Computed values

Ag2HgSnS2Se2 in Fmm2, orthorhombic, biaxially strained by +2.4% in the (001) plane, cell otherwise fixed by DFT-r2SCAN (remark: without LO-TO splitting) → highest zone-center phonon frequency 297 cm⁻¹
MgCu2GeTe4 in I-42m, tetragonal, (001) biaxial strain, ε = +3% by DFT-r2SCAN → volume 29 Å³ per atom